Computed values

## hydroxylated wz-ZnO(0001) (5.6 μ-OH nm⁻²), C atom (in C2H3O2; bonded to 3 H and C) of the adsorbed product of the step OH* + AcOH → OAc* + H2O, 0.92 nm⁻² coverage
PBEsol ΔSCF on r2SCAN+rVV10 geometries results
remark: not checked against measurements; the slab has an unscreened polarization field; the product may have lower forms
C 1s core-level shift (CLS) from the line of C with bonds to 3 H and to C in gas-phase AcOH: -2.80 eV

## amorphous Al2O3 surface at a coverage of 7.2 OH per nm², C atom (bonded to 2 H, N and C) of intact adsorbed (3-aminopropyl)triethoxysilane, 0.45 nm⁻² coverage
HSE06 ΔSCF on r2SCAN+rVV10 geometries results
remark: not checked against measurements; one small patch, and a learned potential made the glass; the surface is metastable, as it has a lower form
core-level C 1s binding-energy shift (relative to C bonded to 2 H, N and C in gaseous APTES): 0.33 eV

## β-Si3N4(0001) surface with 6.0 NH2 and 6.0 NH groups per nm², C atom (in a molecule with no bond to the surface; bonded to 3 H and N; one of 6 alike) of intact adsorbed HfCp(NMe2)3, 0.67 nm⁻² coverage
PBEsol ΔSCF on r2SCAN+rVV10 geometries results
remark: not checked against measurements
binding-energy shift of the C 1s photoelectron line from that of C with 3 H and one N as bonded neighbours in the gaseous HfCp(NMe2)3 precursor: -0.59 eV

## amorphous Ta2O5 surface at a coverage of 4.7 OH per nm², C atom (bonded to 3 H and N; one of 2 alike) of intact adsorbed SiMe3(NMe2), 0.79 nm⁻² coverage
HSE06 ΔSCF on r2SCAN+rVV10 geometries results
remark: not checked against measurements; one small patch, and a learned potential made the glass; the surface is metastable, as it has a lower form; at best metastable, as a reacted form is lower
ΔEB(C 1s) relative to C bound to one N and 3 H in gaseous (CH3)3SiN(CH3)2: -1.33 eV